Th2GeI2(0001) surface [R-3m, #166] / r2SCAN+D4 / work function φ 3.76 eV